Computed values

HfO2 in Pca21, N on O's site next to Sc on Hf's site, in its lowest form at each charge; DFT-HSE06 (remark: the supercell may bias an open shell's anisotropy; not checked against measurements); ∂E^f/∂ε_biax, (001) plane, tensile ε > 0, q = +3, E_F = VBM -147 meV/%; first derivative of the defect formation energy with respect to tensile strain, [100] uniaxial stress, q = +3, Fermi level pinned at the top of the valence band -71 meV/%
alpha-aluminum oxide, complex of La replacing Al and Si replacing Al, most stable configuration of each charge state; DFT-r2SCAN (remark: the pair may not be bound; the supercell may bias an open shell's anisotropy; not checked against measurements); ∂E^f/∂ε_biax, (001) plane, tensile ε > 0, q = +2, E_F = VBM -330 meV/%; lowest slope of formation energy vs. tensile strain among defect orientations, uniaxial stress along [100], charge +2, Fermi level at the valence band maximum -125 meV/%; maximum strain derivative of the defect formation energy over orientations, uniaxial tension along [100], charge state +2, Fermi level at the VBM -102 meV/%
beta-Ga2O3 in C2/m, Hf on Ga's site next to interstitial O, in its lowest form at each charge; DD-r²SCAN (remark: the pair may not be bound; the supercell may bias an open shell's anisotropy; not checked against measurements); ∂E^f/∂ε_biax, (001) plane, tensile ε > 0, q = +2, E_F = VBM -257 meV/%; first derivative of the defect formation energy with respect to tensile strain, [100] uniaxial stress, q = +2, Fermi level pinned at the top of the valence band -27 meV/%
monoclinic ZrO2 in P21/c, C on O's site next to Nb on Zr's site, in its lowest form at each charge; DFT-HSE06 (remark: the supercell may bias an open shell's anisotropy; not checked against measurements); ∂E^f/∂ε_biax, (001) plane, tensile ε > 0, q = -2, E_F = VBM -130 meV/%; first derivative of the defect formation energy with respect to tensile strain, [100] uniaxial stress, q = -2, Fermi level pinned at the top of the valence band -99 meV/%
α-quartz silica in #154, complex of B replacing Si and a Na interstitial, most stable configuration of each charge state; DFT-r2SCAN (remark: the supercell may bias an open shell's anisotropy; not checked against measurements); ∂E^f/∂ε_biax, (001) plane, tensile ε > 0, q = +1, E_F = VBM -64 meV/%; lowest slope of formation energy vs. tensile strain among defect orientations, uniaxial stress along [100], charge +1, Fermi level at the valence band maximum -86 meV/%; maximum strain derivative of the defect formation energy over orientations, uniaxial tension along [100], charge state +1, Fermi level at the VBM 35 meV/%